Calculated properties

crystal, space group, case, theory, remark, formation energy [eV]
MgZnO2 (magnesium zinc oxide), "Pmn21, orthorhombic", "neutral vacant magnesium site, +0.8% biaxial strain in the (001) plane (hexagonal {0001}), 32-atom supercell, referenced to the pure elements", PBEsol+D3(BJ), -, 8.82
O4Sb2Zn, "P42/mbc, tetragonal", "neutral vacant oxygen site (next to 2 Sb and 1 Zn), vs. pure elements, 28 atoms/cell", SCAN, doubtful: it includes the strain energy of another functional's geometry, 3.81
RuZnB4 (ruthenium zinc boride), "Pmm2, orthorhombic", "neutral vacant ruthenium site, vs. pure elements, 24 atoms/cell", DFT-PBE, -, 3.36
MnB2 (manganese boride), "P6/mmm, hexagonal", "neutral vacant manganese site, supercell of 24 atoms, under manganese-rich conditions", DFT-PBEsol, -, 1.56
marcasite-type RuAs2, Pnnm, "neutral As interstitial, 24-atom cell, Ru-rich", SCAN, doubtful: it includes the strain energy of another functional's geometry, 5.90
PbBr2 (lead bromide), "P63mc, hexagonal", "neutral vacant bromine site (site 1 of 2), supercell of 24 atoms, under bromine-rich conditions", rev-vdW-DF2, -, 2.94
MgLaGa, P31m, "neutral Mg-on-La antisite, 27-atom cell, from the pure elements", DFT (LDA), doubtful: it includes the strain energy of another functional's geometry, 1.16
Cl2Cu2P2W, -, "neutral vacant phosphorus site in a sheet, vs. pure elements, 28 atoms/cell", DFT-PBEsol, -, 1.53
TaNb2P3 (tantalum niobium phosphide), "P-6m2, hexagonal", "neutral vacant phosphorus site (next to 6 Nb), vs. pure elements, 24 atoms/cell", PET-OMat-S (machine-learned potential), -, 4.18
GaAl2P2As, P1, "neutral P vacancy (site 2 of 4), 24-atom cell, from the pure elements", MACE-MPA-0 (machine-learned potential), -, 3.19
Mg3Zn4O7 (magnesium zinc oxide), "R3m, rhombohedral", "neutral magnesium-on-zinc antisite defect (site 4 of 4), vs. pure elements, 42 atoms/cell", DFT-PBE, -, -2.44
pyrite-type O2Ru, -, "neutral vacant ruthenium site, supercell of 24 atoms, under oxygen-rich conditions", MACE-MPA-0 (machine-learned potential), -, -0.40
W4SSe7, P3m1, "neutral S-on-W antisite (site 4 of 4), 36-atom cell, from the pure elements", PET-OMat-S+D3(BJ) (machine-learned potential), -, 4.07
HfZrO4 (hafnium zirconium oxide), "P-4m2, tetragonal", "neutral zirconium self-interstitial, 24-atom supercell at -1% equibiaxial strain parallel to (001), pure elements as reservoirs", MACE-MPA-0 (machine-learned potential), -, 5.51
Mg5ZnO6 (magnesium zinc oxide), "Cm, monoclinic", "neutral vacant oxygen site (site 5 of 6), vs. pure elements, 36 atoms/cell", DFT-PBEsol, -, 5.76
YSc3AlN5 (yttrium scandium aluminum nitride), "R3m, rhombohedral", "neutral nitrogen self-interstitial, vs. pure elements, 30 atoms/cell", r²SCAN+D3(BJ)+SOC, doubtful: it includes the strain energy of another functional's geometry, 2.68
Mo4S3Se4Te, "P3m1, trigonal", "neutral vacant molybdenum site (site 2 of 4), vs. pure elements, 48 atoms/cell", DFT (LDA), doubtful: it includes the strain energy of another functional's geometry, 5.78
rutile-type Br2Ca, -, "neutral copper in an interstitial position, supercell of 24 atoms, under bromine-rich conditions", MACE-MPA-0 (machine-learned potential), -, 2.20
Ge2HfO8Zr, "C2, monoclinic", "neutral vacant oxygen site (site 2 of 2), vs. pure elements, 24 atoms/cell", DFT-PBEsol, doubtful: it relaxed to a cell whose proportions differ from the given one's by over 8%, 4.09
TiZrN2, P4/mmm, "neutral Ti vacancy, 32-atom cell, from the pure elements", DFT-r2SCAN, -, 2.53
HfTiO4 (hafnium titanium oxide), "P21/m, monoclinic", "neutral vacant oxygen site (next to 2 Hf and 1 Ti), vs. pure elements, 24 atoms/cell", DFT-PBE, -, 5.31
hexagonal GaN, -, "neutral nitrogen self-interstitial, supercell of 36 atoms, under gallium-rich conditions", SevenNet-l3i5 (machine-learned potential), -, 4.52
HT-CoLiO2, -, "neutral vacant cobalt site, vs. pure elements, 28 atoms/cell", DFT-r2SCAN, -, 3.94
spinel MnSc2Se4, -, "neutral vacant scandium site, vs. pure elements, 28 atoms/cell", SevenNet-l3i5 (machine-learned potential), -, 5.91